Computed values

(001) Nd4OsRu3Si4 surface in P-4m2 by RPBE → RPBE energy barrier for N2 dissociation from the molecularly adsorbed state 1.15 eV, activation barrier E_a for dissociating gaseous N2 on the surface, calculated with the RPBE functional 0.90 eV, DFT-RPBE energy of side-by-side N2 dissociation products 0.14 eV, DFT-RPBE transition state energy for dissociative chemisorption of N2 0.90 eV, adsorption energy of intact N2 (RPBE) -0.25 eV
(111) AuGdNi4 surface in F-43m by RPBE → RPBE energy barrier for N2 dissociation from the molecularly adsorbed state 3.06 eV, activation barrier E_a for dissociating gaseous N2 on the surface, calculated with the RPBE functional 2.28 eV, DFT-RPBE energy of side-by-side N2 dissociation products 2.12 eV, DFT-RPBE transition state energy for dissociative chemisorption of N2 2.28 eV, adsorption energy of intact N2 (RPBE) -0.78 eV
(010) Er2Ni2Pb surface in Cmmm by RPBE → RPBE energy barrier for N2 dissociation from the molecularly adsorbed state 1.22 eV, activation barrier E_a for dissociating gaseous N2 on the surface, calculated with the RPBE functional 0.42 eV, DFT-RPBE energy of side-by-side N2 dissociation products -1.09 eV, DFT-RPBE transition state energy for dissociative chemisorption of N2 0.42 eV, adsorption energy of intact N2 (RPBE) -0.80 eV
(111) C2EuNi surface in Amm2 by RPBE → RPBE energy barrier for N2 dissociation from the molecularly adsorbed state 2.96 eV, activation barrier E_a for dissociating gaseous N2 on the surface, calculated with the RPBE functional 2.47 eV, DFT-RPBE energy of side-by-side N2 dissociation products 1.21 eV, DFT-RPBE transition state energy for dissociative chemisorption of N2 2.47 eV, adsorption energy of intact N2 (RPBE) -0.49 eV
(0001) GaNdZn surface in P6_3mc by RPBE (remark: on the Nd side of (0001), nearest to Ga and Nd) → RPBE energy barrier for N2 dissociation from the molecularly adsorbed state 1.16 eV, DFT-RPBE transition state energy for dissociative chemisorption of N2 -0.57 eV, DFT-RPBE energy of side-by-side N2 dissociation products -3.03 eV